Relaxed structures from a DFT study of H on N's site at the threading edge (a-type) dislocation in AlN (P63mc)

They can include metastable forms and reference structures, such as a clean host or a free molecule. Learned potentials proposed many of the starting structures, and made any amorphous part.

The host after the guest has left (340 Al and 340 N atoms), relaxed in r2SCAN:
680
Lattice="26.4386 0 -0.0002 1.6211 26.9622 -0.0001 0 0 9.9566" pbc="T T T"
Al 19.314 16.412 0.009
Al 16.413 16.672 0.001
Al 18.068 19.331 0.021
Al 15.086 19.515 0.003
Al 23.492 18.871 0.164
N 6.204 8.762 1.848
N 8.981 9.051 1.815
N 25.062 16.4 1.841
N 26.258 19.327 1.835
N 24.293 21.879 1.789
N 18.926 0.169 1.897
N 22.197 0.153 1.89
N 15.612 0.335 1.899
N 25.512 0.275 1.885
N 2.392 0.434 1.885
N 12.29 0.539 1.898
N 5.708 0.596 1.89
N 8.997 0.652 1.895
N 20.573 2.809 1.889
N 23.813 2.83 1.887
N 0.656 2.945 1.887
N 17.33 2.879 1.894
N 14.034 3.049 1.896
N 3.972 3.11 1.889
N 7.331 3.305 1.895
N 10.681 3.275 1.897
N 19.011 5.501 1.889
N 22.19 5.47 1.886
N 25.383 5.521 1.886
N 15.809 5.614 1.895
N 2.175 5.654 1.889
N 12.532 5.827 1.902
N 5.473 5.873 1.898
N 8.986 6.239 1.926
N 20.658 8.172 1.881
N 23.724 8.176 1.878
N 17.615 8.264 1.883
N 26.778 8.279 1.875
N 14.626 8.442 1.88
N 3.335 8.473 1.871
N 11.75 8.72 1.855
N 19.208 10.935 1.878
N 22.189 10.867 1.873
N 25.174 10.935 1.868
N 1.679 11.131 1.867
N 16.268 11.118 1.88
N 4.583 11.381 1.862
N 13.367 11.355 1.872
N 7.483 11.617 1.85
N 10.477 11.606 1.854
N 20.715 13.592 1.873
N 23.664 13.576 1.86
N 17.804 13.794 1.883
N 26.58 13.787 1.861
N 3.048 14.034 1.863
N 14.895 14.023 1.881
N 5.981 14.236 1.86
N 11.971 14.227 1.87
N 8.978 14.301 1.863
N 22.198 16.207 1.858
N 19.336 16.45 1.887
N 1.509 16.693 1.856
N 16.43 16.697 1.89
N 4.461 16.88 1.86
N 13.484 16.879 1.881
N 7.464 16.976 1.866
N 10.486 16.975 1.873
N 21.016 19.081 1.864
N 18.092 19.351 1.907
N 2.839 19.508 1.856
N 15.092 19.524 1.892
N 5.896 19.624 1.868
N 12.047 19.632 1.883
N 8.974 19.667 1.875
N 20.217 21.862 1.914
N 16.939 22.094 1.905
N 27.445 22.054 1.859
N 4.205 22.213 1.871
N 13.741 22.244 1.894
N 7.391 22.304 1.879
N 10.565 22.315 1.886
N 22.178 24.399 1.902
N 18.804 24.583 1.909
N 25.565 24.571 1.879
N 2.446 24.733 1.876
N 15.484 24.794 1.901
N 5.73 24.883 1.881
N 12.219 24.93 1.894
N 8.981 24.96 1.888
Al 24.949 18.173 2.425
Al 1.399 18.487 2.447
Al 25.878 21.105 2.431
Al 2.648 21.29 2.449
Al 23.932 23.599 2.436
Al 27.269 23.839 2.444
Al 18.942 1.983 2.47
Al 22.194 1.962 2.467
Al 15.652 2.138 2.473
Al 25.476 2.067 2.466
Al 2.344 2.224 2.466
Al 12.325 2.345 2.473
Al 5.678 2.398 2.468
Al 9 2.467 2.471
Al 20.593 4.607 2.472
Al 23.796 4.627 2.47
Al 0.587 4.734 2.47
Al 17.387 4.679 2.475
Al 14.134 4.843 2.478
Al 3.863 4.896 2.473
Al 7.232 5.099 2.49
Al 10.793 5.064 2.499
Al 19.107 7.297 2.478
Al 22.192 7.264 2.475
Al 25.284 7.315 2.474
Al 1.912 7.443 2.475
Al 16.052 7.409 2.481
Al 4.903 7.635 2.477
Al 13.06 7.597 2.482
Al 7.714 7.937 2.487
Al 10.225 7.905 2.484
Al 20.68 9.96 2.478
Al 23.701 9.964 2.474
Al 17.683 10.058 2.481
Al 26.704 10.071 2.471
Al 14.736 10.243 2.478
Al 3.215 10.269 2.469
Al 6.112 10.533 2.466
Al 11.837 10.5 2.471
Al 8.977 10.749 2.467
Al 22.187 12.64 2.477
Al 19.206 12.717 2.483
Al 25.176 12.713 2.469
Al 1.667 12.924 2.465
Al 16.28 12.916 2.48
Al 13.37 13.146 2.476
Al 4.575 13.167 2.465
Al 7.494 13.367 2.47
Al 10.457 13.357 2.474
Al 23.682 15.326 2.472
Al 20.705 15.352 2.492
Al 17.806 15.586 2.487
Al 26.587 15.571 2.464
Al 3.042 15.828 2.459
Al 14.899 15.818 2.482
Al 5.986 16.01 2.466
Al 11.959 16.002 2.477
Al 8.974 16.071 2.471
Al 22.299 17.933 2.477
Al 19.446 18.228 2.489
Al 16.526 18.492 2.492
Al 4.399 18.664 2.458
Al 13.536 18.665 2.48
Al 7.444 18.756 2.466
Al 10.5 18.756 2.473
Al 18.464 21.122 2.489
Al 15.287 21.307 2.48
Al 5.82 21.408 2.459
Al 12.129 21.418 2.473
Al 8.978 21.452 2.467
Al 20.434 23.663 2.476
Al 17.085 23.883 2.48
Al 4.121 23.999 2.455
Al 13.817 24.035 2.475
Al 7.369 24.094 2.463
Al 10.59 24.107 2.469
Al 22.185 26.242 2.464
Al 18.857 26.392 2.472
Al 25.503 26.357 2.462
Al 2.387 26.521 2.46
Al 15.531 26.593 2.473
Al 5.7 26.676 2.462
Al 12.242 26.732 2.471
Al 8.981 26.76 2.467
Al 21.528 20.711 2.641
N 22.857 20.685 4.101
N 7.684 7.841 4.337
N 10.258 7.819 4.339
N 6.115 10.504 4.346
N 8.975 10.719 4.324
N 7.5 13.347 4.345
N 10.447 13.336 4.349
N 23.682 15.328 4.347
N 26.581 15.565 4.35
N 3.051 15.807 4.349
N 22.179 17.909 4.327
N 24.971 18.194 4.3
N 1.415 18.471 4.337
N 18.938 2.006 4.382
N 22.195 1.985 4.378
N 25.477 2.095 4.374
N 15.648 2.164 4.385
N 2.346 2.254 4.376
N 5.682 2.426 4.383
N 12.319 2.372 4.389
N 9 2.49 4.386
N 20.595 4.621 4.376
N 23.795 4.644 4.374
N 17.39 4.694 4.38
N 0.584 4.753 4.373
N 3.857 4.918 4.379
N 14.136 4.862 4.385
N 7.242 5.128 4.388
N 10.77 5.101 4.39
N 19.111 7.295 4.37
N 22.192 7.267 4.368
N 25.279 7.317 4.365
N 1.896 7.437 4.362
N 16.065 7.399 4.369
N 4.869 7.609 4.356
N 13.09 7.571 4.362
N 17.677 10.041 4.368
N 20.678 9.952 4.366
N 23.703 9.959 4.362
N 26.708 10.06 4.358
N 14.729 10.22 4.367
N 3.219 10.251 4.357
N 11.832 10.471 4.353
N 22.186 12.632 4.361
N 19.192 12.696 4.367
N 25.183 12.704 4.353
N 1.676 12.909 4.354
N 16.259 12.887 4.37
N 4.587 13.145 4.351
N 13.353 13.122 4.364
N 20.684 15.327 4.365
N 17.772 15.546 4.372
N 14.88 15.795 4.373
N 5.993 15.995 4.351
N 11.947 15.986 4.363
N 8.972 16.059 4.356
N 19.338 18.165 4.362
N 16.492 18.472 4.382
N 4.405 18.655 4.352
N 13.524 18.654 4.374
N 7.446 18.752 4.36
N 10.497 18.751 4.367
N 18.452 21.118 4.418
N 25.88 21.095 4.35
N 2.639 21.296 4.36
N 15.287 21.311 4.393
N 5.817 21.416 4.365
N 12.13 21.424 4.38
N 8.978 21.46 4.371
N 20.426 23.678 4.407
N 23.908 23.68 4.355
N 17.085 23.903 4.398
N 27.265 23.868 4.361
N 4.121 24.022 4.367
N 7.371 24.112 4.373
N 10.591 24.123 4.379
N 13.817 24.053 4.387
N 22.174 26.274 4.384
N 18.85 26.423 4.389
N 25.502 26.39 4.375
N 2.389 26.552 4.371
N 15.527 26.62 4.389
N 5.704 26.704 4.375
N 8.983 26.783 4.38
N 12.24 26.755 4.384
N 21.33 20.637 4.506
Al 7.329 3.329 4.947
Al 10.679 3.303 4.95
Al 2.163 5.666 4.949
Al 12.542 5.834 4.938
Al 5.456 5.881 4.932
Al 8.979 6.295 4.856
Al 6.208 8.725 4.949
Al 8.978 8.991 4.937
Al 1.519 16.677 4.946
Al 26.297 19.326 4.932
Al 2.843 19.505 4.947
Al 24.159 21.88 4.935
Al 27.415 22.077 4.942
Al 4.196 22.228 4.95
Al 25.55 24.584 4.945
Al 2.439 24.758 4.947
Al 18.923 0.2 4.958
Al 22.2 0.178 4.952
Al 25.511 0.3 4.951
Al 15.607 0.366 4.963
Al 2.392 0.462 4.952
Al 5.708 0.619 4.953
Al 12.286 0.564 4.96
Al 8.995 0.672 4.956
Al 20.575 2.828 4.957
Al 17.33 2.902 4.959
Al 23.816 2.851 4.954
Al 0.654 2.969 4.953
Al 3.969 3.135 4.952
Al 14.033 3.074 4.957
Al 19.016 5.51 4.959
Al 22.192 5.481 4.957
Al 25.379 5.534 4.954
Al 15.818 5.623 4.955
Al 20.66 8.169 4.963
Al 23.724 8.175 4.96
Al 17.617 8.254 4.965
Al 26.775 8.274 4.958
Al 14.63 8.424 4.964
Al 3.328 8.459 4.957
Al 11.745 8.684 4.953
Al 19.2 10.918 4.97
Al 22.189 10.858 4.966
Al 25.181 10.927 4.96
Al 1.688 11.116 4.956
Al 16.255 11.093 4.968
Al 13.352 11.329 4.963
Al 4.594 11.358 4.954
Al 7.492 11.588 4.954
Al 10.463 11.575 4.957
Al 20.704 13.569 4.975
Al 23.67 13.571 4.965
Al 17.779 13.759 4.973
Al 26.589 13.776 4.955
Al 3.063 14.013 4.952
Al 14.875 13.996 4.968
Al 5.993 14.216 4.955
Al 11.953 14.205 4.964
Al 8.975 14.285 4.958
Al 22.186 16.197 4.971
Al 19.291 16.394 4.982
Al 25.054 16.424 4.953
Al 16.406 16.67 4.977
Al 4.467 16.865 4.953
Al 13.467 16.861 4.971
Al 7.464 16.966 4.957
Al 10.478 16.964 4.963
Al 23.471 19.05 4.955
Al 18.041 19.324 4.993
Al 15.073 19.515 4.979
Al 5.895 19.623 4.954
Al 12.04 19.629 4.969
Al 8.971 19.666 4.961
Al 16.925 22.108 4.988
Al 7.387 22.316 4.956
Al 10.563 22.326 4.963
Al 13.737 22.256 4.972
Al 22.181 24.443 4.954
Al 18.797 24.625 4.972
Al 15.48 24.819 4.969
Al 5.728 24.905 4.952
Al 12.217 24.949 4.963
Al 8.98 24.978 4.957
Al 20.835 18.922 5.057
Al 20.111 21.917 5.063
N 3.334 8.475 6.849
N 11.749 8.719 6.833
N 6.203 8.762 6.826
N 8.98 9.05 6.794
N 25.173 10.942 6.847
N 1.677 11.136 6.846
N 4.582 11.382 6.84
N 7.483 11.617 6.828
N 10.476 11.605 6.832
N 23.661 13.591 6.84
N 26.572 13.804 6.841
N 3.047 14.035 6.841
N 5.98 14.235 6.839
N 11.968 14.226 6.848
N 8.977 14.301 6.841
N 22.176 16.211 6.832
N 25.037 16.469 6.837
N 1.511 16.697 6.833
N 4.46 16.879 6.839
N 7.463 16.975 6.845
N 23.412 19.132 6.814
N 26.303 19.337 6.814
N 2.849 19.51 6.835
N 5.898 19.624 6.845
N 24.18 21.897 6.804
N 27.424 22.063 6.841
N 18.923 0.173 6.876
N 22.195 0.156 6.868
N 15.613 0.333 6.878
N 25.512 0.278 6.863
N 2.392 0.434 6.863
N 12.29 0.538 6.876
N 5.708 0.596 6.868
N 8.997 0.652 6.873
N 20.572 2.81 6.868
N 23.813 2.832 6.865
N 0.656 2.946 6.865
N 17.33 2.881 6.872
N 14.035 3.048 6.875
N 3.971 3.11 6.867
N 7.331 3.305 6.873
N 10.681 3.275 6.875
N 19.011 5.502 6.868
N 22.191 5.471 6.864
N 25.383 5.522 6.864
N 15.809 5.614 6.874
N 2.175 5.656 6.868
N 12.532 5.827 6.88
N 5.472 5.874 6.877
N 8.986 6.239 6.905
N 20.659 8.172 6.859
N 23.724 8.178 6.856
N 17.614 8.262 6.861
N 26.777 8.281 6.854
N 14.625 8.441 6.858
N 19.206 10.932 6.856
N 22.189 10.87 6.851
N 16.265 11.114 6.859
N 13.365 11.353 6.85
N 20.708 13.586 6.851
N 17.794 13.781 6.861
N 14.891 14.02 6.859
N 19.298 16.423 6.865
N 16.415 16.692 6.869
N 13.476 16.879 6.859
N 10.482 16.975 6.851
N 20.821 18.997 6.898
N 18.026 19.342 6.88
N 15.066 19.527 6.868
N 12.038 19.634 6.86
N 8.972 19.667 6.853
N 20.229 21.841 6.946
N 16.946 22.088 6.893
N 4.2 22.214 6.85
N 13.74 22.244 6.874
N 7.389 22.304 6.857
N 10.564 22.316 6.865
N 22.172 24.414 6.877
N 18.809 24.578 6.888
N 25.562 24.576 6.857
N 2.444 24.734 6.856
N 15.486 24.792 6.88
N 5.729 24.883 6.86
N 12.22 24.931 6.873
N 8.98 24.96 6.866
Al 18.941 1.985 7.449
Al 22.194 1.963 7.445
Al 25.477 2.068 7.444
Al 2.344 2.224 7.444
Al 5.678 2.399 7.446
Al 9 2.467 7.449
Al 23.796 4.628 7.448
Al 0.588 4.735 7.449
Al 26.702 10.074 7.449
Al 3.213 10.272 7.447
Al 6.111 10.533 7.445
Al 11.835 10.499 7.449
Al 8.976 10.749 7.445
Al 25.172 12.723 7.446
Al 1.661 12.934 7.442
Al 4.573 13.167 7.443
Al 7.493 13.367 7.448
Al 23.672 15.354 7.443
Al 26.566 15.6 7.43
Al 3.039 15.828 7.438
Al 5.985 16.009 7.444
Al 8.972 16.071 7.45
Al 24.92 18.279 7.418
Al 1.407 18.492 7.424
Al 4.403 18.665 7.436
Al 7.444 18.756 7.444
Al 21.746 20.578 7.423
Al 25.824 21.109 7.358
Al 2.634 21.291 7.419
Al 5.816 21.408 7.436
Al 8.977 21.452 7.445
Al 23.921 23.62 7.399
Al 27.262 23.843 7.419
Al 4.119 24 7.433
Al 7.368 24.094 7.441
Al 10.59 24.107 7.448
Al 22.181 26.248 7.442
Al 25.503 26.361 7.433
Al 2.386 26.522 7.437
Al 5.7 26.676 7.44
Al 12.242 26.732 7.449
Al 8.981 26.76 7.445
Al 15.653 2.137 7.452
Al 12.325 2.345 7.452
Al 20.593 4.608 7.45
Al 17.387 4.68 7.453
Al 14.134 4.842 7.456
Al 3.863 4.896 7.451
Al 7.232 5.1 7.469
Al 10.793 5.064 7.478
Al 19.107 7.297 7.456
Al 22.192 7.265 7.453
Al 25.284 7.316 7.452
Al 1.911 7.444 7.453
Al 16.051 7.408 7.459
Al 4.902 7.635 7.455
Al 13.059 7.596 7.461
Al 7.713 7.937 7.465
Al 10.224 7.904 7.463
Al 20.68 9.96 7.456
Al 23.701 9.967 7.452
Al 17.682 10.055 7.459
Al 14.734 10.24 7.457
Al 22.187 12.645 7.454
Al 19.202 12.712 7.461
Al 16.273 12.909 7.46
Al 13.367 13.144 7.454
Al 10.455 13.357 7.452
Al 20.69 15.346 7.462
Al 17.783 15.567 7.469
Al 14.888 15.815 7.461
Al 11.954 16.001 7.456
Al 22.193 17.934 7.46
Al 19.335 18.19 7.504
Al 16.486 18.49 7.471
Al 13.521 18.665 7.46
Al 10.495 18.756 7.452
Al 18.485 21.094 7.481
Al 15.289 21.305 7.46
Al 12.128 21.418 7.452
Al 20.451 23.647 7.469
Al 17.092 23.877 7.46
Al 13.818 24.035 7.454
Al 18.86 26.388 7.453
Al 15.533 26.592 7.453
N 19.111 7.295 9.349
N 22.192 7.267 9.346
N 25.279 7.317 9.343
N 1.896 7.436 9.34
N 16.065 7.399 9.348
N 4.87 7.609 9.334
N 13.09 7.571 9.34
N 7.684 7.841 9.315
N 10.258 7.819 9.317
N 17.677 10.041 9.347
N 20.677 9.952 9.344
N 23.703 9.958 9.34
N 26.709 10.059 9.336
N 14.73 10.221 9.346
N 3.22 10.25 9.334
N 6.115 10.503 9.324
N 11.832 10.471 9.332
N 8.976 10.719 9.302
N 22.186 12.629 9.338
N 19.191 12.695 9.346
N 25.187 12.7 9.33
N 1.68 12.906 9.331
N 16.262 12.892 9.35
N 4.588 13.145 9.33
N 13.355 13.123 9.343
N 7.501 13.347 9.323
N 10.448 13.337 9.328
N 20.684 15.322 9.339
N 23.684 15.316 9.32
N 26.593 15.559 9.316
N 3.053 15.807 9.328
N 5.994 15.994 9.33
N 11.95 15.986 9.342
N 8.974 16.059 9.334
N 22.203 17.879 9.331
N 24.981 18.193 9.314
N 1.418 18.472 9.321
N 4.408 18.655 9.332
N 7.448 18.752 9.339
N 10.5 18.752 9.346
N 21.709 20.679 9.341
N 25.88 21.088 9.293
N 2.64 21.294 9.333
N 5.818 21.416 9.343
N 8.98 21.459 9.35
N 23.915 23.678 9.332
N 27.265 23.869 9.341
N 4.122 24.022 9.346
N 25.503 26.397 9.349
N 2.389 26.554 9.35
N 18.939 2.004 9.361
N 22.195 1.986 9.356
N 25.478 2.097 9.352
N 15.649 2.161 9.364
N 2.346 2.254 9.354
N 5.682 2.426 9.361
N 12.32 2.371 9.367
N 9 2.49 9.365
N 20.594 4.621 9.354
N 23.795 4.644 9.352
N 17.39 4.693 9.358
N 0.584 4.754 9.352
N 3.858 4.918 9.357
N 14.137 4.861 9.363
N 7.242 5.128 9.366
N 10.771 5.1 9.368
N 17.786 15.558 9.357
N 14.885 15.796 9.352
N 19.384 18.193 9.381
N 16.51 18.475 9.367
N 13.531 18.655 9.356
N 18.505 21.108 9.4
N 15.302 21.309 9.372
N 12.135 21.423 9.358
N 20.45 23.675 9.39
N 17.094 23.899 9.376
N 7.371 24.112 9.351
N 10.593 24.123 9.357
N 13.82 24.051 9.366
N 22.18 26.271 9.365
N 18.855 26.413 9.369
N 15.529 26.617 9.367
N 5.704 26.704 9.354
N 8.984 26.782 9.358
N 12.241 26.754 9.363
Al 8.979 6.295 9.835
Al 18.924 0.196 9.937
Al 22.2 0.182 9.931
Al 25.514 0.305 9.93
Al 15.61 0.361 9.94
Al 2.393 0.463 9.93
Al 5.709 0.619 9.932
Al 12.287 0.562 9.938
Al 8.996 0.672 9.934
Al 20.574 2.828 9.935
Al 17.33 2.9 9.937
Al 23.816 2.853 9.932
Al 0.655 2.97 9.931
Al 3.969 3.135 9.93
Al 14.034 3.072 9.935
Al 7.33 3.329 9.926
Al 10.68 3.302 9.928
Al 19.015 5.51 9.937
Al 22.192 5.48 9.935
Al 25.379 5.534 9.932
Al 15.818 5.622 9.934
Al 2.164 5.666 9.927
Al 12.543 5.834 9.916
Al 5.456 5.881 9.91
Al 20.659 8.168 9.941
Al 23.724 8.175 9.938
Al 17.617 8.254 9.944
Al 26.775 8.273 9.936
Al 14.631 8.425 9.943
Al 3.328 8.459 9.935
Al 6.208 8.724 9.927
Al 11.745 8.684 9.931
Al 8.978 8.991 9.915
Al 19.199 10.918 9.948
Al 22.189 10.856 9.944
Al 25.182 10.924 9.938
Al 1.689 11.114 9.933
Al 16.256 11.096 9.946
Al 13.353 11.33 9.941
Al 4.595 11.357 9.932
Al 7.493 11.588 9.933
Al 10.464 11.575 9.936
Al 23.672 13.562 9.939
Al 26.594 13.771 9.929
Al 3.065 14.012 9.93
Al 14.876 13.998 9.948
Al 5.994 14.216 9.933
Al 11.955 14.205 9.943
Al 8.976 14.285 9.936
Al 25.067 16.393 9.916
Al 1.522 16.674 9.923
Al 4.469 16.865 9.93
Al 7.466 16.966 9.936
Al 10.48 16.964 9.942
Al 20.929 19.049 9.924
Al 26.302 19.327 9.905
Al 2.847 19.505 9.924
Al 5.897 19.623 9.933
Al 12.045 19.629 9.948
Al 8.973 19.666 9.94
Al 20.278 21.85 9.934
Al 27.432 22.079 9.914
Al 4.198 22.228 9.926
Al 7.389 22.315 9.934
Al 10.566 22.325 9.941
Al 13.746 22.253 9.948
Al 22.181 24.44 9.935
Al 18.811 24.606 9.949
Al 25.567 24.607 9.927
Al 2.443 24.761 9.926
Al 15.485 24.815 9.946
Al 5.729 24.905 9.93
Al 12.219 24.948 9.941
Al 8.981 24.978 9.935
Al 20.703 13.566 9.952
Al 17.784 13.766 9.952
Al 22.186 16.168 9.954
Al 13.471 16.861 9.95
Al 24.329 21.967 9.952
Al 16.956 22.102 9.955
